First-principles data

Task: estimate the r²SCAN on HSE06 geometries result for an interstitial Fe atom paired with Ga on a lattice site in diamond cubic Si in #227 (charge +1, spin 2, about Cs symmetry, nucleus: Fe with 1 Ga at 2.43 Å and 9 Si at 2.46 to 2.89 Å, part of the defect and with the most spin) (remark: transition-metal guests' couplings missed their lab check; the orbital term is left out, and may be large).
Answer: isotropic ⁵⁷Fe hyperfine coupling a -8.04 MHz and axial ⁵⁷Fe hyperfine coupling b (A∥ = a + 2b) -1.46 MHz